DFT results

| compound | symmetry | theory | result |
|---|---|---|---|
| ScTaGe | I4/mmm | r2SCAN | density 8.74 g/cm³; E_hull (compound itself excluded from the hull) 23 meV/atom; E_coh per atom 5.93 eV atom⁻¹; N(E_F) 0.67 per eV per atom |
| Li32Ta31NbO64 | P-6m2 | r2SCAN | density 9.51 g/cm³; E_hull (compound itself excluded from the hull) 0 meV/atom; E_coh per atom 6.38 eV atom⁻¹ |